Calculated properties

InGaZnO4 (amorphous, low density, 4.75 g/cm³), Zn atom (neighbours O at 1.94, 1.96, 2.00 and 2.21 Å; nearest metal Ga at 3.08 Å; 2.61 Å from the defect) at interstitial H (charge +1; as a hydroxyl; nearest metals Zn at 2.6 Å, In at 2.6 Å, In at 2.7 Å, Ga at 3.3 Å and Ga at 3.6 Å); HSE06 ΔSCF on r2SCAN geometries (remark: not checked against measurements; a learned potential made the glass; includes a lasting rearrangement of the glass; without the cell's charged background, about 0.2 eV higher per unit of positive charge); Zn 2p core-level binding energy shift relative to the Zn average in the defect-free film 0.44 eV